Y4Hf3O12 (P-1) by r²SCAN => calculated band gap 5.05 eV
Ca₂AlF₈ (C2/m) by r²SCAN => calculated band gap 0.54 eV